formula, symmetry, system, method, computed band gap [eV]
K3Sb2Cl9, "P321, no. 150", under biaxial strain of +1.5% in the (0001) plane, DFT-PBEsol, 2.4